According to PBE0-D3(BJ)/SMD//B3LYP-D4, neutral aqueous hydrolysis of Al(OH)F(H2O)–OAl(OH)2(H2O) (a cluster mimicking Al2O3) at the Al–O bond (neat H₂O, hydrolytic route, 3 added explicit H₂O) (remark: this method missed its lab check; the metal has fewer neighbors than in many solids, so may react far more easily than its film; the metal may hold too few waters; ωB97M-V's barriers on metals are below measured ones; forms with a further bridge, which can be much lower, were left out) has a free energy of activation ΔG_act (25 °C, max. rise from reactants or any prior minimum) of 34.9 kJ/mol and a base-10 logarithm of the per-bond Eyring rate (s⁻¹) in neat water at 25 °C of 6.7.
According to r2SCAN-D4/SMD//B3LYP-D4, the wet-etch step in which H3PO4 in water breaks the Ti-O bond of the TiO2 cluster model Ti(OH)F2-OTi(OH)3 (3 further explicit waters, etchant at 1 mol/L, a second alternative to the lowest path found, a path on which the metal first binds the new group) (remark: this method missed its lab check; the metal has fewer neighbors than in many solids, so may react far more easily than its film; the metal may hold too few waters; ωB97M-V's barriers on metals are below measured ones; forms with a further bridge, which can be much lower, were left out) has a free energy of activation ΔG_act (25 °C, max. rise from reactants or any prior minimum) of 70.1 kJ/mol.
According to LC-ωPBE-D3(BJ)/SMD//B3LYP-D4, the aqueous cleavage of the B-O bond of B(OH)2-OSi(OH)3 (a cluster model of borosilicate glass) by H3PO4 (4 further explicit waters, etchant at 1 mol/L, associative path) (remark: this method missed its lab check) has a free energy of activation ΔG_act (25 °C, max. rise from reactants or any prior minimum) of 53.5 kJ/mol and a log₁₀(k_TST/s⁻¹) per bond (25 °C, [etchant] = 1 M) of 3.4.
At the ωB97M-V/C-PCM//B3LYP-D4 level, B-O bond breaking by aqueous HF etchant in a B(OH)2-OSi(OH)3 cluster model of BSG (borosilicate glass) (with 2 extra explicit water molecules and 1 M etchant, via an associative route other than the lowest route identified) (remark: this method missed its lab check) shows a free energy of activation ΔG_act (25 °C, max. rise from reactants or any prior minimum) of 70.9 kJ/mol.
According to ωB97M-V/C-PCM//B3LYP-D4, the wet-etch step in which NH3 in water breaks the Si-O bond of the SiO2 cluster model SiF3-OSiH3 (3 additional explicit water molecules, 1 M etchant, associative mechanism) (remark: this method missed its lab check; another of the molecules may react from a side branch more easily) has a free energy of activation ΔG_act (25 °C, max. rise from reactants or any prior minimum) of 37.2 kJ/mol and a log₁₀(k_TST/s⁻¹) per bond (25 °C, [etchant] = 1 M) of 6.3.
At the DLPNO-CCSD(T)/CBS//B3LYP-D4 plus ωB97M-V/SMD solvation level, SiH2(OH)-SiH3 + HF2⁻ + NH4⁺ (aqueous Si–Si cleavage, Si cluster model) (3 extra explicit water molecules, etchant 1 M with components pre-complexed, second non-lowest alternative, associative route) (remark: this method missed its lab check) shows a free energy of activation ΔG_act (25 °C, max. rise from reactants or any prior minimum) of 83.1 kJ/mol.
At the LC-ωPBE-D3(BJ)/SMD//B3LYP-D4 level, the Si–Br bond-breaking reaction of Si(SiH3)3–Br, a cluster model for Si following halogen-based etching, with OH⁻(aq) (direct reaction in 1 M etchant without forming an adduct, 6 extra explicit solvent waters) (remark: this method missed its lab check; rough, as its top isn't a saddle) shows a free energy of activation ΔG_act (25 °C, max. rise from reactants or any prior minimum) of 32.3 kJ/mol and a log₁₀(k_TST/s⁻¹) per bond (25 °C, [etchant] = 1 M) of 7.1.
According to LC-ωPBE-D3(BJ)/SMD//B3LYP-D4, the wet-etch step in which NH3 in water breaks the W-O bond of the WO3 cluster model WO2(OH)-OWO2OH (3 additional explicit H₂O, etchant at 1 mol L⁻¹, path starting with binding of the new group at the metal center) (remark: this method missed its lab check; the metal has fewer neighbors than in many solids, so may react far more easily than its film; the metal may hold too few waters; ωB97M-V's barriers on metals are below measured ones; forms with a further bridge, which can be much lower, were left out) has a free energy of activation ΔG_act (25 °C, max. rise from reactants or any prior minimum) of 58.5 kJ/mol and a log₁₀(k_TST/s⁻¹) per bond (25 °C, [etchant] = 1 M) of 2.5.
According to r2SCAN-D4/SMD//B3LYP-D4, the breaking of the Si–O bond by aqueous H3PO4 plus H3O⁺ in a Si(NH2)2(OH)-OSiH3 cluster representing silicon oxynitride (associative mechanism, 3 additional explicit waters, preformed etchant complex at 1 mol/L) (remark: this method missed its lab check; probably overstates the barrier, as another protonated group would leave first) has a free energy of activation ΔG_act (25 °C, max. rise from reactants or any prior minimum) of 47.2 kJ/mol and a log10 of the pseudo-first-order Eyring rate constant per bond in s⁻¹ at 25 °C and 1 mol/L preassociated etchant of 4.5.
According to ωB97M-V/C-PCM//B3LYP-D4, aqueous-phase scission of the germanium–oxygen bond in Ge(OH)3-OGe(OH)3 (a molecular model for GeO2) by the F⁻ ion (1 extra explicit H2O, 1 M etchant, associative mechanism) (remark: this method missed its lab check; with so few waters the barrier may be far off) has a free energy of activation ΔG_act (25 °C, max. rise from reactants or any prior minimum) of 62.6 kJ/mol and a log₁₀(k_TST/s⁻¹) per bond (25 °C, [etchant] = 1 M) of 1.8.
At the r2SCAN-D4/SMD//B3LYP-D4 level, the aqueous cleavage of the Si-O bond of Si(OSiH3)2(O⁻)-OSiH3 (a cluster model of SiO2 in an alkali) by H3PO4 (3 additional explicit water molecules, 1 M etchant, associative mechanism) (remark: this method missed its lab check) shows a free energy of activation ΔG_act (25 °C, max. rise from reactants or any prior minimum) of 56.9 kJ/mol and a log₁₀(k_TST/s⁻¹) per bond (25 °C, [etchant] = 1 M) of 2.8.
At the LC-ωPBE-D3(BJ)/SMD//B3LYP-D4 level, the cleavage of the Sc–O bond by aqueous OH⁻ in the ScCl2(H2O)-OSc(OH)2(H2O) cluster model of Sc2O3 (3 additional explicit water molecules, 1 M etchant, hydrolysis) (remark: this method missed its lab check; the metal has fewer neighbors than in many solids, so may react far more easily than its film; the metal may hold too few waters; ωB97M-V's barriers on metals are below measured ones; forms with a further bridge, which can be much lower, were left out) shows a free energy of activation ΔG_act (25 °C, max. rise from reactants or any prior minimum) of 50.2 kJ/mol and a log₁₀(k_TST/s⁻¹) per bond (25 °C, [etchant] = 1 M) of 4.0.
According to ωB97M-V/SMD//B3LYP-D4, the reaction of H3O⁺(aq) with the ZrO2 model cluster Zr(OH)3-OZr(OH)3 that hydrolyzes the Zr–O bond (with 1 more explicit water and 1 M etchant, by hydrolysis) (remark: this method missed its lab check; a structure keeps a stray imaginary mode; the metal has fewer neighbors than in many solids, so may react far more easily than its film; the metal may hold too few waters; with so few waters the barrier may be far off; ωB97M-V's barriers on metals are below measured ones; forms with a further bridge, which can be much lower, were left out) has a free energy of activation ΔG_act (25 °C, max. rise from reactants or any prior minimum) of 54.7 kJ/mol and a log₁₀(k_TST/s⁻¹) per bond (25 °C, [etchant] = 1 M) of 3.2.
At the PBE0-D3(BJ)/SMD//B3LYP-D4 level, the aqueous cleavage of the Si-N bond of SiF3-NHBH2 (a cluster model of SiBN) by H3PO4 (3 further explicit waters, etchant at 1 mol/L, associative path) (remark: this method missed its lab check; ωB97M-V's Si-N barriers are far below those from measured etch rates) shows a free energy of activation ΔG_act (25 °C, max. rise from reactants or any prior minimum) of 56.3 kJ/mol and a log₁₀(k_TST/s⁻¹) per bond (25 °C, [etchant] = 1 M) of 2.9.
According to r2SCAN-D4/SMD//B3LYP-D4, the reaction in which H2O2 oxidises the Ge–Ge bond of the germanium model fragment GeH(GeH3)(OH)-GeH3 in an aqueous medium (concerted oxidation pathway, an alternative to the lowest one located, 3 additional explicit waters, etchant concentration 1 mol/L) (remark: this method missed its lab check; ωB97M-V's barriers for Ge and SiGe are far above those from measured etch rates) has a free energy of activation ΔG_act (25 °C, max. rise from reactants or any prior minimum) of 109.0 kJ/mol.
At the PBE0-D3(BJ)/SMD//B3LYP-D4 level, the aqueous cleavage of the Si-N bond of Si(OH)F2-NHSiH3 (a cluster model of silicon nitride) by H3PO4 with H3O⁺ (3 further explicit waters, etchant at 1 mol/L, its parts already together, an alternative to the lowest path found, associative path) (remark: this method missed its lab check; rough, as a constrained structure stands in for a saddle; ωB97M-V's Si-N barriers are far below those from measured etch rates) shows a free energy of activation ΔG_act (25 °C, max. rise from reactants or any prior minimum) of 54.2 kJ/mol.
At the PBE0-D3(BJ)/SMD//B3LYP-D4 level, the aqueous cleavage of the Ti-N bond of Ti(OOH)(OH)2-NHTi(OH)3 (a cluster model of titanium nitride in peroxide) by HF2⁻ (3 further explicit waters, etchant at 1 mol/L, a path on which the metal first binds the new group) (remark: this method missed its lab check; a structure keeps a stray imaginary mode; rough, as its top isn't a saddle; the metal has fewer neighbors than in many solids, so may react far more easily than its film; the metal may hold too few waters; ωB97M-V's barriers on metals are below measured ones; forms with a further bridge, which can be much lower, were left out) shows a free energy of activation ΔG_act (25 °C, max. rise from reactants or any prior minimum) of 18.0 kJ/mol and a log₁₀(k_TST/s⁻¹) per bond (25 °C, [etchant] = 1 M) of 9.6.
At the LC-ωPBE-D3(BJ)/SMD//B3LYP-D4 level, the aqueous cleavage of the Y-O bond of YF2(H2O)-OY(OH)2(H2O) (a cluster model of Y2O3) by H2O2 (keeping its O-O bond) (3 further explicit waters, etchant at 1 mol/L, a second alternative to the lowest path found, a path on which the metal first binds the new group) (remark: this method missed its lab check; the metal has fewer neighbors than in many solids, so may react far more easily than its film; the metal may hold too few waters; ωB97M-V's barriers on metals are below measured ones; forms with a further bridge, which can be much lower, were left out) shows a free energy of activation ΔG_act (25 °C, max. rise from reactants or any prior minimum) of 42.0 kJ/mol.
At the LC-ωPBE-D3(BJ)/SMD//B3LYP-D4 level, the aqueous cleavage of the Hf-O bond of Hf(OH)3-OY(OH)2(H2O) (a cluster model of doped or mixed HfO2) by HF2⁻ (3 further explicit waters, etchant at 1 mol/L, a path on which the metal first binds the new group) (remark: this method missed its lab check; the metal has fewer neighbors than in many solids, so may react far more easily than its film; the metal may hold too few waters; ωB97M-V's barriers on metals are below measured ones; forms with a further bridge, which can be much lower, were left out) shows a free energy of activation ΔG_act (25 °C, max. rise from reactants or any prior minimum) of 73.2 kJ/mol and a log₁₀(k_TST/s⁻¹) per bond (25 °C, [etchant] = 1 M) of 0.0.
At the r2SCAN-D4/SMD//B3LYP-D4 level, Hf–O bond cleavage by HCl in the hafnium silicate cluster model HfF3-OSi(OH)3 in aqueous solution (3 extra explicit H2O, [preassociated etchant] = 1 M, via initial coordination of the entering group to the metal) (remark: this method missed its lab check; the metal has fewer neighbors than in many solids, so may react far more easily than its film; the metal may hold too few waters; ωB97M-V's barriers on metals are below measured ones; forms with a further bridge, which can be much lower, were left out) shows a free energy of activation ΔG_act (25 °C, max. rise from reactants or any prior minimum) of 41.7 kJ/mol and a log10 of the pseudo-first-order Eyring rate constant per bond in s⁻¹ at 25 °C and 1 mol/L preassociated etchant of 5.5.
At the ωB97M-V/SMD//B3LYP-D4 level, NH3-assisted hydrolysis of the Si–N bond in the silicon nitride cluster model Si(OH)3-NHSi(OH)3 in aqueous solution (3 additional explicit water molecules, 1 M etchant, associative mechanism) (remark: this method missed its lab check; ωB97M-V's Si-N barriers are far below those from measured etch rates) shows a free energy of activation ΔG_act (25 °C, max. rise from reactants or any prior minimum) of 59.9 kJ/mol, a log₁₀(k_TST/s⁻¹) per bond (25 °C, [etchant] = 1 M) of 2.3 and a log10 of the bimolecular Eyring rate constant per bond (L mol⁻¹ s⁻¹, 25 °C, dilute limit) of 2.3.
At the ωB97M-V/C-PCM//B3LYP-D4 level, the wet-etch step in which HF and H3O⁺ in water jointly break the Ge-O bond of the SiGe cluster model Ge(SiH3)3-OH (direct reaction with 1 molar preassociated etchant, no adduct formed, 3 added explicit waters, not the lowest path identified) (remark: this method missed its lab check; rough, as a constrained structure stands in for a saddle) shows a free energy of activation ΔG_act (25 °C, max. rise from reactants or any prior minimum) of 31.0 kJ/mol.
At the LC-ωPBE-D3(BJ)/SMD//B3LYP-D4 level, the wet-etch step in which HF and H3O⁺ in water jointly break the Mo-O bond of the MoO3 cluster model MoO2(OH)-OMoO2OH (alternative to the lowest reaction path found, bond from metal to entering group formed first, 3 extra explicit waters, c(etchant) = 1 mol/L, etchant fragments already together) (remark: this method missed its lab check; the metal has fewer neighbors than in many solids, so may react far more easily than its film; the metal may hold too few waters; ωB97M-V's barriers on metals are below measured ones; forms with a further bridge, which can be much lower, were left out) shows a free energy of activation ΔG_act (25 °C, max. rise from reactants or any prior minimum) of 35.6 kJ/mol.
At the r2SCAN-D4/SMD//B3LYP-D4 level, neutral aqueous hydrolysis of Ge(OGeH3)2(OH)–OGeH3 (a cluster mimicking GeO2) at the Ge–O bond (3 additional explicit water molecules, pure water, associative mechanism) (remark: this method missed its lab check) shows a free energy of activation ΔG_act (25 °C, max. rise from reactants or any prior minimum) of 48.9 kJ/mol and a base-10 logarithm of the per-bond Eyring rate (s⁻¹) in neat water at 25 °C of 4.2.